{"formula": "Al9Hf2Sc", "sg": "P4/mmm, tetragonal", "xc": "DFT (r2SCAN)", "partial DOS of Sc 3d states at EF per eV and Sc atom": 0.45, "partial DOS of Hf 5d states at EF per eV and Hf atom": 0.59, "partial DOS of Al 3p states at EF per eV and Al atom": 0.15}
{"formula": "WV3Nb2", "sg": "R-3m, rhombohedral", "xc": "DFT (r2SCAN)", "partial DOS of Nb 4d states at EF per eV and Nb atom": 0.19, "partial DOS of V 3d states at EF per eV and V atom": 0.54, "partial DOS of W 5d states at EF per eV and W atom": 0.12}
{"formula": "Li4CuPu3Se8", "sg": "C2/m", "xc": "DFT (r2SCAN)", "partial DOS of Cu 3d states at EF per eV and Cu atom": 0.018, "partial DOS of Pu 6d states at EF per eV and Pu atom": 0.040, "partial DOS of Pu 5f states at EF per eV and Pu atom": 2.31, "partial DOS of Se 4p states at EF per eV and Se atom": 0.038}
{"formula": "Al9Rh2Ca", "sg": "P6/mmm, hexagonal", "xc": "DFT (r2SCAN)", "partial DOS of Ca 3d states at EF per eV and Ca atom": 0.14, "partial DOS of Rh 4d states at EF per eV and Rh atom": 0.093, "partial DOS of Al 3p states at EF per eV and Al atom": 0.11}
{"formula": "Cu3V2Sb4", "sg": "P63/mmc, hexagonal", "xc": "DFT (r2SCAN)", "partial DOS of V 3d states at EF per eV and V atom": 0.62, "partial DOS of Cu 3d states at EF per eV and Cu atom": 0.074, "partial DOS of Sb 5s states at EF per eV and Sb atom": 0.007, "partial DOS of Sb 5p states at EF per eV and Sb atom": 0.20}
{"formula": "AuNiCa2N", "sg": "P4/mmm, tetragonal", "xc": "DFT (r2SCAN)", "partial DOS of Ca 3d states at EF per eV and Ca atom": 0.34, "partial DOS of Ni 3d states at EF per eV and Ni atom": 0.49, "partial DOS of Au 5d states at EF per eV and Au atom": 0.026, "partial DOS of N 2p states at EF per eV and N atom": 0.27}
{"formula": "AlIr2Co2Ti2Mg", "sg": "P-4m2, tetragonal", "xc": "DFT (r2SCAN)", "partial DOS of Ti 3d states at EF per eV and Ti atom": 0.36, "partial DOS of Co 3d states at EF per eV and Co atom": 0.27, "partial DOS of Ir 5d states at EF per eV and Ir atom": 0.20, "partial DOS of Al 3p states at EF per eV and Al atom": 0.16}
{"formula": "α-PtTi", "xc": "DFT (r2SCAN)", "partial DOS of Ti 3d states at EF per eV and Ti atom": 1.09, "partial DOS of Pt 5d states at EF per eV and Pt atom": 0.20}
{"formula": "CuRu2La3", "sg": "P4/mmm, tetragonal", "xc": "DFT (r2SCAN)", "partial DOS of La 5d states at EF per eV and La atom": 0.32, "partial DOS of La 4f states at EF per eV and La atom": 0.045, "partial DOS of Ru 4d states at EF per eV and Ru atom": 0.38, "partial DOS of Cu 3d states at EF per eV and Cu atom": 0.046}
{"formula": "Ir3RuY4", "sg": "P4/mmm, tetragonal", "xc": "DFT (r2SCAN)", "partial DOS of Y 4d states at EF per eV and Y atom": 0.19, "partial DOS of Ru 4d states at EF per eV and Ru atom": 0.42, "partial DOS of Ir 5d states at EF per eV and Ir atom": 0.37}
{"formula": "Sr3Ag4Si4", "sg": "Immm", "xc": "DFT (r2SCAN)", "partial DOS of Sr 4d states at EF per eV and Sr atom": 0.39, "partial DOS of Ag 4d states at EF per eV and Ag atom": 0.091, "partial DOS of Si 3p states at EF per eV and Si atom": 0.60}
{"formula": "LaPt2Al2", "sg": "P4/nmm", "xc": "DFT (r2SCAN)", "partial DOS of La 5d states at EF per eV and La atom": 1.04, "partial DOS of La 4f states at EF per eV and La atom": 0.12, "partial DOS of Pt 5d states at EF per eV and Pt atom": 0.36, "partial DOS of Al 3p states at EF per eV and Al atom": 0.69}
{"formula": "NiNb2SeS4", "sg": "Cmcm, orthorhombic", "xc": "r2SCAN+rVV10", "partial DOS of Ni 3d states at EF per eV and Ni atom": 0.29, "partial DOS of Nb 4d states at EF per eV and Nb atom": 0.41, "partial DOS of Se 4p states at EF per eV and Se atom": 0.12, "partial DOS of S 3p states at EF per eV and S atom": 0.085}
{"formula": "Ni2LaGeAs", "sg": "P4/nmm, tetragonal", "xc": "DFT (r2SCAN)", "partial DOS of As 4p states at EF per eV and As atom": 0.33}
{"formula": "SnNi2Gd6", "sg": "Immm, orthorhombic", "xc": "DFT (r2SCAN)", "partial DOS of Gd 5d states at EF per eV and Gd atom": 0.57, "partial DOS of Gd 4f states at EF per eV and Gd atom": 0.024, "partial DOS of Ni 3d states at EF per eV and Ni atom": 0.33, "partial DOS of Sn 5s states at EF per eV and Sn atom": 0.020, "partial DOS of Sn 5p states at EF per eV and Sn atom": 0.24}
{"formula": "V3Br7Cl", "sg": "P3m1, trigonal", "xc": "r2SCAN+U+rVV10", "partial DOS of V 3d states at EF per eV and V atom": 1.63, "partial DOS of Br 4p states at EF per eV and Br atom": 0.22, "partial DOS of Cl 3p states at EF per eV and Cl atom": 0.003}